Computed values

gaseous PCl2(NEt2), name: dichloro(diethylamino)phosphine / G0W0@ωB97X-D3(BJ)//ωB97X-D3(BJ) (remark: not checked against measurements) / binding energy of occupied level 16 (counted from the highest, with levels of like energy grouped): 20.6 eV / binding energy of occupied level 17 (counted from the highest, with levels of like energy grouped): 21.4 eV / binding energy of occupied level 18 (counted from the highest, with levels of like energy grouped): 23.7 eV / binding energy of occupied level 19 (counted from the highest, with levels of like energy grouped): 24.6 eV / binding energy of occupied level 20 (counted from the highest, with levels of like energy grouped): 24.9 eV / binding energy of occupied level 21 (counted from the highest, with levels of like energy grouped): 25.9 eV